Computed values

[r2SCAN meta-GGA] La4IrGa12 (space group Im-3m): single-crystal elastic constant C11 = 149 GPa, single-crystal elastic constant C12 = 42.7 GPa, single-crystal elastic constant C44 = 55.4 GPa
[r2SCAN meta-GGA] La3GaSi (lanthanum gallium silicide) (space group P21/m): single-crystal elastic constant C46 = -0.7 GPa
[r2SCAN meta-GGA] Ca2Ta2O7 (space group C2/m): single-crystal elastic constant C44 = 37.5 GPa, single-crystal elastic constant C55 = 44.7 GPa, single-crystal elastic constant C66 = 32.3 GPa, single-crystal elastic constant C15 = -17.0 GPa, single-crystal elastic constant C25 = 16.8 GPa, single-crystal elastic constant C35 = -2.4 GPa
[r2SCAN meta-GGA] Zr2CuAl2 intermetallic (space group C2/m): single-crystal elastic constant C46 = -2.8 GPa